* wurtzite AlN (space group P63mc), Mg on Al's site next to O on N's site, charge +1, spin 1/2, about Cs symmetry, nucleus: N with 4 Al at 1.89 to 1.90 Å, 2.92 Å from the atom with the most spin, mean of 2 alike: hybrid DFT (HSE06) a_iso(¹⁴N) 2.25 MHz, ¹⁴N anisotropic hyperfine constant b (A∥ = a + 2b) 3.32 MHz, ¹⁴N quadrupole coupling constant e²qQ/h 0.44 MHz, asymmetry parameter of the electric-field-gradient (EFG) tensor 0.13, atomic spin population (Voronoi partitioning) 0.059 electrons, s contribution to the site's PAW-sphere spin magnetisation 0.002 electrons
* gaseous Al2(NMe2)4(Me)2, from the crystal with space group P21/c, 4 formula units per primitive cell, hypothetical packing copied from the Ga analogue, an ordered model of a disordered crystal: rev-vdW-DF2 smallest harmonic vibrational wavenumber ν̃_min 28 cm^-1
* alpha-quartz germanium oxide (space group #152), interstitial Pd atom: DFT (r2SCAN) (remark: the spin is unsure; a lower state may be missing) Pd site-projected magnetic moment inside the PAW augmentation sphere, defect charge +1 0.82 Bohr magnetons, Pd site-projected magnetic moment inside the PAW augmentation sphere, defect charge -1 0.59 Bohr magnetons
* reaction Ru(CH2CHCH2)2(cod)* → Ru(CH2CHCH2)2* + cod* on Ru(0001) precovered with 1.9 CH2CHCH2 per nm², 1.59 nm² cell, cod: 1,5-cyclooctadiene: RPBE//rev-vdW-DF2 (remark: DFT didn't follow the whole path; the saddle is mainly another motion than the bond's breaking) TS energy vs. gas-phase reactant 3.32 eV
* amorphous In-Ga-Zn-O (In:Ga:Zn = 1:4:1), 13 non-hydroxyl O atoms (those within 4 Å of the defect) at interstitial H (charge +1; as a hydroxyl; nearest metals Ga at 2.4 Å, In at 2.7 Å, Ga at 3.0 Å, Zn at 3.1 Å and Ga at 3.4 Å): DFT (r2SCAN) (remark: not checked against measurements; a learned potential made the glass; without the cell's charged background, about 0.2 eV higher per unit of positive charge) mean initial-state ΔE_B(O 1s) relative to the same atoms with no defect 0.15 eV
* single Au adatom at a square-microfacet (A-type) step on the Ag(111) surface: transition-state theory on PBEsol with r2SCAN+rVV10's prefactor (remark: the same calculation in r2SCAN+rVV10 missed its lab check on barriers) single-path rate of terrace migration by hopping at 25 °C 3.6e+10 s⁻¹
* diamond(111), with one H on each top C atom, C atom (in C3H9Si; bonded to 3 H and Si; one of 3 alike) of the adsorbed product of the step C-H* + SiMe3(NMe2) → C-SiMe3* + HNMe2, coverage 1.14 per nm²: PBEsol ΔSCF on r2SCAN+rVV10 geometries (remark: not checked against measurements; the product may have lower forms) C 1s core-electron binding energy (CEBE) relative to that of C with 3 H and one Si as bonded neighbours in the free Me3SiNMe2 molecule -1.33 eV
* amorphous Si40O70 (SiOₓ, x = 1.75), reaction Si-Si + HBr → Si-Br + H-Si of one molecule with one Si-Si bond, at one 2.32 Å bond picked for a low transition state, with the attacked Si bonded to 3 O and 1 Si, and the leaving Si to 3 O and 1 Si at angles of 104°, 114° and 115° to the bond, at the transition state: r2SCAN+rVV10 (remark: the glass is a bond-switching model; other bonds change too) partial charge of the attacked silicon from Bader analysis 3.06 e, Bader charge on the leaving Si atom 2.92 e, Bader charge on the Br atom of the molecule -0.48 e, Bader charge of the transferred hydrogen -0.62 e
* ZnO (zinc(II) oxide), Sb replacing Zn, net spin 0 μB at charge +3 and 1 μB at charge +2, in a metastable form at charge +2: DD-r2SCAN (remark: one charge is never the lowest (negative U); from an extrapolated curve; such barriers missed their lab check, and real ones can be far lower) ΔE_b for electron capture, q = +3 (classical, from potential energy curves along the configuration coordinate) 0.03 eV, Marcus barrier height for electron trapping at the defect with charge +3 0.00 eV, Marcus-theory energy barrier to hole capture, initial charge +2 0.50 eV
* amorphous In-Zn oxide (In:Zn = 1:5), Zn atom (bonded to 4 O at 1.97 to 2.06 Å), defect-free, quenched sample 6: HSE06 on r2SCAN geometries (remark: such values missed their lab check; a learned potential made the glass) ⁶⁷Zn quadrupole coupling constant (C_Q) 21.2 MHz
* OH* → H* + O* on RhAl(110) (Al/Rh-terminated) with 8.9 O/nm² preadsorbed, 1.01 nm² cell: r2SCAN+rVV10//rev-vdW-DF2 (remark: the same calculation in rev-vdW-DF2 missed its lab check on clean surfaces' barriers; the surface itself rearranges; the layer rearranges into a higher form than its reference, and a lower one may exist; the barrier may be too high, as the path starts above the reactants' lowest state; may include a further rebuilding of the surface) E_a,rev (from separately adsorbed products) 1.30 eV
* aqueous-phase hydrolysis of the Y-O linkage by water in the YCl2(H2O)-OY(OH)2(H2O) cluster representing Y2O3, 3 further explicit waters, in pure water, hydrolysis: ωB97M-V/C-PCM//B3LYP-D4 (remark: this method missed its lab check; includes the metal's uptake of water; the metal may hold too few waters; forms with a further bridge, which can be much lower, were left out) G_rel of the reactant complex (RC) at 25 °C, with the infinitely separated reactants set to zero -174.5 kJ mol⁻¹
* Ta (tantalum metal) (space group #229), hydrogen interstitial at a 71° mixed dislocation with Burgers vector b = 1/2⟨111⟩, Burgers vector 1/2⟨111⟩, line along ⟨111⟩, glide plane (110), one defect per 8.5 Å of line: DFT (PBEsol) (remark: the same calculation in r2SCAN missed its lab check) defect–dislocation binding energy, positive for attraction 0.18 eV
* gaseous Si(SH)4, name: tetrakis(sulfanyl)silane: binary-encounter-Bethe (BEB) theory on G0W0 levels//ωB97X-D3(BJ) (remark: this method missed its lab check) σ_max (total electron-impact ionization) 20.0 Å²
* a single Sb adatom at a close-packed step of Nb(110): RPBE (remark: the same calculation in r2SCAN+rVV10 missed its lab check on barriers; the slab's magnetism may be an artefact) upper-terrace surface diffusion activation energy, hop mechanism 0.311 eV, migration barrier along the step bottom, by hopping 0.534 eV, downhill hopping barrier across the step, from the upper edge 0.973 eV, additional step-edge barrier for hopping down, taken as descent saddle energy minus terrace saddle energy 0.671 eV, E_ex for descent of the step (from the upper edge) 0.716 eV, E_ES (exchange), descent saddle relative to terrace saddle 0.414 eV
* gas-phase dissociation AsCl2(OiPr) → AsCl2 + OiPr: ωB97M-V//ωB97X-D3(BJ) (remark: not checked against measurements) BDE at 0 K 3.24 eV
* amorphous In-Ga-Zn oxide (In:Ga:Zn = 2:1:3), In atom (bonded to 6 O; 3.97 Å from the defect) at interstitial H (charge -1; as H on metal; nearest metals Zn at 1.7 Å, Ga at 1.8 Å, In at 2.6 Å, Ga at 3.0 Å and Zn at 3.0 Å): LAK on r2SCAN geometries (remark: such values missed their lab check, which had only other elements; a learned potential made the glass; usually not the lowest form at this charge; the sign means little, as η is near 1) C_Q(¹¹⁵In) 135 MHz
* N on O's site in amorphous Ga-Zn oxide (Ga:Zn = 1:1), at an O site originally bonded to Ga at 1.85 Å, Ga at 1.89 Å, Zn at 2.12 Å, Zn at 2.25 Å, Fermi level at the conduction band minimum, against ½N2 and ½O2: hybrid DFT (HSE06) (remark: a learned potential made the glass; not checked against measurements, and a related check on crystals missed; one site in one model) ΔE_f (charge +1) 6.55 eV, ΔE_f (charge -1) 3.42 eV
* amorphous InGaZnO4 of low density (5.53 g/cm³), metal with a share of the trapped electrons at an O vacancy (charge 0): HSE06 on r2SCAN geometries (remark: such values missed their lab check; a learned potential made the glass; some sites may ionize in a larger cell; some sites include a lasting rearrangement of the glass) average magnitude of C_Q(⁷¹Ga) over 23 such Ga sites 17.4 MHz, magnitude of the weakest ⁷¹Ga NMR quadrupolar coupling C_Q among 23 such Ga sites 3.8 MHz, upper end of the range of unsigned ⁷¹Ga quadrupole couplings C_Q at 23 such gallium sites 28.5 MHz, 1σ dispersion of the absolute quadrupole coupling constant C_Q of gallium-71 over 23 sites occupied by gallium 6.1 MHz
* otherwise H-covered Si(001)-2×1, band of the scissor of GeH2 bonded to two Ge (one mode per cell) at the reacting site after the step Ge2H6(g) → Ge2H5* + H* (at the two atoms of one dimer (bare Si and bare Ge)), 2.4 nm² cell: DFT (PBEsol) (remark: not checked against measurements; the product may have lower forms; rough, from few k-points) infrared intensity per cell, sum of the two in-plane polarizations 24 km/mol
* gaseous CF2CFCF2, name: pentafluoroallyl radical: G0W0@ωB97X-D3(BJ)//ωB97X-D3(BJ) (remark: not checked against measurements) binding energy of occupied level 13 counted down from the HOMO, degenerate levels counted once 19.4 eV, binding energy of occupied level 14 counted down from the HOMO, degenerate levels counted once 20.0 eV, binding energy of occupied level 15 counted down from the HOMO, degenerate levels counted once 20.8 eV, binding energy of occupied level 16 counted down from the HOMO, degenerate levels counted once 21.0 eV, binding energy of occupied level 17 counted down from the HOMO, degenerate levels counted once 22.1 eV, binding energy of occupied level 18 counted down from the HOMO, degenerate levels counted once 23.8 eV
* reaction SiH3N(CH3)2* → N(CH3)2* + SiH3* on Si-terminated IrSi(011) (axes b < a < c) precovered with 2.5 CH2CHCH2 per nm², 1.57 nm² cell: rev-vdW-DF2 (remark: this method missed its lab check on clean surfaces' barriers; the layer rearranges into a higher form than its reference, and a lower one may exist; it may split as it lands; the path may rise further; only an estimate, as no saddle converged) E_TS − E_IS, with the adsorbed reactant as initial state 0.34 eV
* reconstructed amorphous Si3N4 with NH2 and NH, plus 5.2 HF per nm², recoil ejection of SiF(NH2)2 from the surface, kick along the outward normal to the group SiF(NH2)2 as a whole, which has 1 Si-N bond to the surface and whose Si lies 1.87 Å below the highest atom, 1.16 nm² cell at 0 K, one trajectory after a recoil of 11.61 eV: r2SCAN molecular dynamics (remark: a learned potential made the glass) sphere-integrated magnetic moment on the SiF(NH2)2 fragment after 10.3 fs 0.00 Bohr magnetons, sphere-integrated magnetic moment on the SiF(NH2)2 fragment after 20.78 fs 0.00 Bohr magnetons, sphere-integrated magnetic moment on the SiF(NH2)2 fragment after 32.55 fs 0.00 Bohr magnetons, sphere-integrated magnetic moment on the SiF(NH2)2 fragment after 47.55 fs 0.00 Bohr magnetons, sphere-integrated magnetic moment on the SiF(NH2)2 fragment after 65.55 fs 0.00 Bohr magnetons, sphere-integrated magnetic moment on the SiF(NH2)2 fragment after 91.05 fs 0.12 Bohr magnetons
* protolytic elimination of HF from IrF5I + HI to form IrF4I2 in the gas phase: ωB97M-V//ωB97X-D3(BJ) (remark: this method missed its lab check on transition metals' reaction enthalpies; a species has a lower, rearranged form; strong spin-orbit coupling is left out) molar reaction enthalpy Δ_rH at T = 298 K -95.8 kJ mol⁻¹, Δ_rG(100 °C, 1 bar) -93.9 kJ mol⁻¹, Δ_rG(200 °C, 1 bar) -92.6 kJ mol⁻¹, Δ_rG(300 °C, 1 bar) -91.3 kJ mol⁻¹, Δ_rG(400 °C, 1 bar) -89.8 kJ mol⁻¹